Calculations on sulfur at the [1-10] tilt Σ3 (111) symmetric coincidence-site-lattice grain boundary in BCC Mo (most stable site, solute coverage of 1 atom per 0.69 nm²) with r²SCAN yield a distance between the sulfur solute and its closest molybdenum neighbor of 2.22 Å, a net Bader charge of the S solute of -1.17 e and a volume of the Voronoi polyhedron around the S solute of 12.9 Å^3.